## InGaBi2, (110) film, about 13 Å thick (on the ordered crystal's own axes), with P for the outermost Bi
HSE results
remark: doubtful
density of states within about 0.2 eV of the Fermi energy: 0.328 states/eV per atom

## Pd2NiAu (R-3m), (11-20) surface, 6.9 Å film
HSE results
remark: doubtful: the cells may be in different spin or electronic states, so their differences needn't come from the stated change
density of states within about 0.2 eV of the Fermi energy: 0.225 states/eV per atom
spin polarisation near the Fermi level: 4.69 %
maximum site-projected spin moment: 1.459 μB

## Y3PtPd2In3 (P-62m), (10-10) surface, 13.1 Å film
GGA-PBEsol results
remark: doubtful
density of states within about 0.2 eV of the Fermi energy: 0.719 states/eV per atom

## (10-10) intermetallic Hf6PdGa2 surface (P-62m), t_film = 20.2 Å
r²SCAN results
density of states within about 0.2 eV of the Fermi energy: 0.891 states/eV per atom

## WPt3 (Pmmn), (100) surface, 6.8 Å film
optB88-vdW results
density of states within about 0.2 eV of the Fermi energy: 0.727 states/eV per atom

## SrZrPI (R3m)
r²SCAN results
density of states within about 0.2 eV of the Fermi energy: 0.378 states/eV per atom
average vF: 1.578 10⁵ m/s

## (101) intermetallic Zr5Mo surface (P4/mmm), t_film = 6.4 Å
DFT-LDA results
density of states within about 0.2 eV of the Fermi energy: 1.419 states/eV per atom

## tantalum titanium vanadium carbide Ta3TiVC5 (I4mm), (110) slab, t_film = 6.6 Å
r²SCAN results
density of states within about 0.2 eV of the Fermi energy: 0.361 states/eV per atom